Simulation summary

According to HSE06, a (100)-oriented surface of WPtNi$_2$ (I-4m2, tetragonal) (3.6 Å film) has an average DOS within approximately ±0.2 eV of the Fermi level of 0.449 states/eV per atom. At the PET-OMat-S (machine-learned potential) level, a (101)-oriented surface of Ti$_5$Rh$_4$Pt (P4/mmm, tetragonal) (8.6 Å film) shows an E$_{surf}$ of 2.1 J m⁻².